DFT results

## Zr2SnS5Te (P1)
r2SCAN+D3(BJ) results
remark: without LO-TO splitting
highest zone-center phonon: 325 cm-1

## Ir2RhNi (I-4m2)
PBEsol results
remark: without LO-TO splitting
highest zone-center phonon: 236 cm-1

## Al3Co4Si4 (I-43m)
MACE-MPA-0 (machine-learned potential) results
remark: without LO-TO splitting
highest zone-center phonon: 543 cm-1

## AgYTe2 (R3m)
HSE03 results
remark: without LO-TO splitting
highest zone-center phonon: 212 cm-1

## Nb6PtGa (Pm-3)
PET-OMat-S (machine-learned potential) results
remark: without LO-TO splitting
highest zone-center phonon: 259 cm-1

## CrMoCo8 (P4/m)
r2SCAN results
remark: doubtful; without LO-TO splitting
highest zone-center phonon: 261 cm-1

## HfV3P2 (I4mm)
HSE06 results
remark: without LO-TO splitting
highest zone-center phonon: 445 cm-1

## TaAg2In (P2/m)
r2SCAN results
remark: without LO-TO splitting
highest zone-center phonon: 174 cm-1

## BaSr5Si2O10 (Fmm2), -2.4% biaxial strain in the (001) plane
PBEsol results
remark: without LO-TO splitting
highest zone-center phonon: 930 cm-1

## BaAlP2O8 (P-3m1)
r2SCAN results
remark: without LO-TO splitting
highest zone-center phonon: 1087 cm-1

## In2Al2N3As (Pm), -1% biaxial strain in the (001) plane
r2SCAN results
remark: without LO-TO splitting
highest zone-center phonon: 652 cm-1

## PbSn2ZnS4 (Cm)
PET-MAD-S 1.6 (machine-learned potential) results
remark: without LO-TO splitting
highest zone-center phonon: 319 cm-1

## MnCoRuSn (Pmmm)
PBEsol results
remark: without LO-TO splitting
highest zone-center phonon: 279 cm-1

## HfNiP (P-6m2), -2.4% biaxial strain in the (0001) plane
PBEsol results
remark: without LO-TO splitting
highest zone-center phonon: 499 cm-1

## LiLaCoAl2 (P4/mmm)
PBEsol results
remark: without LO-TO splitting
highest zone-center phonon: 491 cm-1

## ZrMo2O8 (Pmn21)
r2SCAN+D3(BJ)-ATM results
remark: without LO-TO splitting
highest zone-center phonon: 1018 cm-1

## In2GaNAs2 (I-4m2)
PET-MAD-S 1.6 (machine-learned potential) results
remark: without LO-TO splitting
highest zone-center phonon: 422 cm-1

## Ga7P3Bi2Sb2 (R3m)
PET-OMAD-S (machine-learned potential) results
remark: without LO-TO splitting
highest zone-center phonon: 342 cm-1

## CsCaSbBr6 (P312)
LDA results
remark: without LO-TO splitting
highest zone-center phonon: 226 cm-1

## YTlSe2 (P63/mmc)
PBEsol results
remark: without LO-TO splitting
highest zone-center phonon: 225 cm-1

## Li2SrGeSe2S2 (Fmm2)
PET-OMAD-S (machine-learned potential) results
remark: without LO-TO splitting
highest zone-center phonon: 380 cm-1

## Cd4ZnSTe4 (R3m), -1% biaxial strain in the (11-20) plane
PET-MAD-S 1.6 (machine-learned potential) results
remark: without LO-TO splitting
highest zone-center phonon: 272 cm-1

## CuAgHgSnS4 (I-4)
r2SCAN results
remark: without LO-TO splitting
highest zone-center phonon: 334 cm-1

## NbPt2SSe5 (P3m1)
rVV10 results
remark: without LO-TO splitting
highest zone-center phonon: 302 cm-1

## NaCaLaBr6 (P3), -0.75% biaxial strain in the (11-20) plane
PBEsol results
remark: without LO-TO splitting
highest zone-center phonon: 149 cm-1

## ScZrAl4 (F-43m)
HSE06 results
remark: without LO-TO splitting
highest zone-center phonon: 480 cm-1

## AgAlSn (F-43m)
LDA results
remark: without LO-TO splitting
highest zone-center phonon: 181 cm-1

## tetradymite Bi2Te2S, +3.38% shear strain between [1-100] and [0001]
rVV10 results
remark: without LO-TO splitting
highest zone-center phonon: 184 cm-1

## CsVTe2 (C2/c)
PET-OMat-S (machine-learned potential) results
remark: without LO-TO splitting
highest zone-center phonon: 270 cm-1

## Cs3AgTe (P63/m)
PBEsol results
remark: without LO-TO splitting
highest zone-center phonon: 156 cm-1

## AcAg2BSe3S (P1)
HSE06 results
remark: without LO-TO splitting
highest zone-center phonon: 659 cm-1

## ScPtPd2 (P4/mmm)
HSEsol+SOC results
remark: without LO-TO splitting
highest zone-center phonon: 220 cm-1